First-principles data

BiSbSe$_3$, neutral Va$_\text{Se}$ defect (next to 3 Bi and 3 Sb) in a sheet, 35-site supercell; LDA; ionization potential: 5.23 eV
In$_6$Se$_5$S (Cm), two-dimensional structure, number of layers: 1; vdW-DF-cx; ionization potential: 6.07 eV
SnSSe (P21/m), sheet, 2 layers; HSE06+D3(BJ); ionization potential: 6.57 eV
(11-20) ferroelectric lithium niobate surface (R3c), 7.8-Å-thick slab; HSE06@PBE; ionization potential: 8.34 eV
(10-10) CdZn$_2$Se$_3$ surface (P6$_3$mc), 3.5-Å-thick slab; GGA-PBEsol; ionization potential: 5.57 eV
(100) GaAl$_4$Sb$_5$ surface (Imm2), 4.4-Å-thick slab; GGA-PBE; ionization potential: 4.87 eV
(11-20) MgZnSe$_2$ surface (P3m1), 8.2-Å-thick slab; AM05; ionization potential: 6.11 eV
magnesium germanium nitride (MgGeN$_2$) (P3m1), (11-20) surface plane, 6.4-Å-thick slab; SCAN; ionization potential: 5.29 eV
In$_5$GaS$_6$, Ge$_\text{In}$ defect (site 2 of 3) in a sheet, 1 out of 15; HSE (remark: doubtful); ionization potential: 4.34 eV
(100) Ba$_2$SnPbO$_6$ surface (I4/m), 5.9-Å-thick slab; r²SCAN; ionization potential: 5.44 eV
(11-20) Cd$_2$SeTe surface (P3m1), 11.3-Å-thick slab; WC; ionization potential: 5.24 eV
HZO (HfZrO$_4$) (I4$_1$/a), (110) surface plane, 3.6-Å-thick slab; GGA-PBEsol; ionization potential: 6.13 eV
(11-20) BeSnAs$_2$ surface (R3m), 8.0-Å-thick slab; BLYP+D3(BJ); ionization potential: 4.55 eV
(11-20) w-boron nitride surface, 7.7-Å-thick slab; HSE06@PBE; ionization potential: 7.46 eV
(010) monoclinic KO$_3$Cl surface, 8.4-Å-thick slab; PBE0@PBE; ionization potential: 8.11 eV
corundum-type In2O3 (R-3c), (0001) surface, 4.8 Å film; GGA-PBEsol; ionization potential: 5.65 eV; vs measured: In2O3 (Ia-3): ionisation energy 8.15 eV
(101) defect stannite zinc thiogallate surface, 18.6-Å-thick slab; r²SCAN; ionization potential: 6.58 eV
(010) CaMgC$_4$ surface (Cm), 5.5-Å-thick slab; GGA-PBE; ionization potential: 5.87 eV
thenardite (sodium sulfate), (010) surface plane, 12.2-Å-thick slab; GGA-PBEsol; ionization potential: 6.42 eV
lithium calcium germanate (Li$_2$CaGeO$_4$) (I-42m), (100) surface plane, 7.7-Å-thick slab; HSE06@PBE; ionization potential: 8.40 eV
BP (P63/mmc), sheet, 3 layers; HSE; ionization potential: 5.47 eV
CdZnPF (P-6m2), (11-20) surface, 8.1 Å film; GGA-PBEsol; ionization potential: 5.01 eV
platinum disulfide (PtS$_2$), neutral Va$_\text{S}$ defect in a sheet, with +2% equibiaxial in-plane strain applied to a 36-atom cell; GGA-PBEsol (remark: doubtful); ionization potential: 5.78 eV
(010) Ga$_2$AlAs$_3$ surface (Imm2), 12.2-Å-thick slab; revTPSS; ionization potential: 5.15 eV